Computed values

P42/nmc tetragonal Hf0.25Zr0.75O2 containing 6.25% titanium on the metal sites, no applied stress, one SQS realization with cell contents Zr23Hf7Ti2O64 / HSE06 on r2SCAN+rVV10 geometries (remark: the same calculation in r2SCAN+rVV10 missed its lab check) / energy above the polar orthorhombic phase (Pca2_1) 28.5 meV per formula unit